Computed values

r²SCAN gives Ti₂Pd₉Pt (space group #123) a Ti 3d partial density of states at the Fermi level per eV per Ti atom of 0.63, a Pd 4d partial density of states at the Fermi level per eV per Pd atom of 0.52 and a Pt 5d partial density of states at the Fermi level per eV per Pt atom of 1.21.
r2SCAN+rVV10 predicts that Sr₂GaSnAs (space group #11) has an As 4p partial density of states at the Fermi level per eV per As atom of 0.017.
r²SCAN predicts that Rh7Pt3 (space group C2/m) has a Rh 4d partial density of states at the Fermi level per eV per Rh atom of 1.60 and a Pt 5d partial density of states at the Fermi level per eV per Pt atom of 1.11.
r²SCAN gives LiYbS₂ (space group #166) an Yb 5d partial density of states at the Fermi level per eV per Yb atom of 0.011, an Yb 4f partial density of states at the Fermi level per eV per Yb atom of 1.32 and a S 3p partial density of states at the Fermi level per eV per S atom of 0.20.
r²SCAN predicts that W₃Fe₃C (space group #227) has a W 5d partial density of states at the Fermi level per eV per W atom of 0.84, a Fe 3d partial density of states at the Fermi level per eV per Fe atom of 0.62 and a C 2p partial density of states at the Fermi level per eV per C atom of 0.14.
r²SCAN gives MgAg₂Au₈ (space group #12) an Ag 4d partial density of states at the Fermi level per eV per Ag atom of 0.046 and an Au 5d partial density of states at the Fermi level per eV per Au atom of 0.068.
r2SCAN+rVV10 gives Cu₂ZnSnTe₃Se (space group #8) a Se 4p partial density of states at the Fermi level per eV per Se atom of 0.021.
r²SCAN gives Ca2Au2Zn3 (space group C2/m) a Ca 3d partial density of states at the Fermi level per eV per Ca atom of 0.46, an Au 5d partial density of states at the Fermi level per eV per Au atom of 0.041 and a Zn 3d partial density of states at the Fermi level per eV per Zn atom of 0.006.
r2SCAN+rVV10 predicts that La₆InSb₂Te₃ (space group #12) has a La 5d partial density of states at the Fermi level per eV per La atom of 0.51, a La 4f partial density of states at the Fermi level per eV per La atom of 0.079, an In 5s partial density of states at the Fermi level per eV per In atom of 0.002, an In 5p partial density of states at the Fermi level per eV per In atom of 0.56, a Sb 5s partial density of states at the Fermi level per eV per Sb atom of 0.001 and a Sb 5p partial density of states at the Fermi level per eV per Sb atom of 0.070.
r²SCAN predicts that Sc₃Ni₆In₂ (space group #229) has a Sc 3d partial density of states at the Fermi level per eV per Sc atom of 0.60, a Ni 3d partial density of states at the Fermi level per eV per Ni atom of 0.45, an In 5s partial density of states at the Fermi level per eV per In atom of 0.020 and an In 5p partial density of states at the Fermi level per eV per In atom of 0.50.
r²SCAN predicts that YRuGe (space group #139) has an Y 4d partial density of states at the Fermi level per eV per Y atom of 0.25, a Ru 4d partial density of states at the Fermi level per eV per Ru atom of 0.57, a Ge 4s partial density of states at the Fermi level per eV per Ge atom of 0.010 and a Ge 4p partial density of states at the Fermi level per eV per Ge atom of 0.18.
r²SCAN gives Sc2CuAg3 (space group P4mm) a Sc 3d partial density of states at the Fermi level per eV per Sc atom of 0.56, a Cu 3d partial density of states at the Fermi level per eV per Cu atom of 0.036 and an Ag 4d partial density of states at the Fermi level per eV per Ag atom of 0.022.